First-principles data

formula & symmetry & method & result \\
\hline
AuRh2La4 & I-42d & r²SCAN & ρ × λ (worst axis) 33.7 ×10⁻¹⁶ Ω m² \\
SrB3F12 & P6_3/m & r²SCAN & ρ × λ (worst axis) 456 ×10⁻¹⁶ Ω m²; degree of transport spin polarisation -100 % \\